DFT results

1. slab of Si(100)-(2×1) with each dimer atom capped by one H and HCl subsequently added at an areal density of 2.5 nm⁻², recoil ejection of H from the surface, H atom 0.32 Å below the topmost atom, with 1 H-Si bond to the surface, recoil along the outward surface normal, 1.18 nm² cell, 0 K: r2SCAN molecular dynamics (remark: this method missed its lab check on differences between elements' cohesive energies) threshold recoil energy 4.06 eV, ratio of the threshold recoil energy to the frozen-atom removal energy 1.09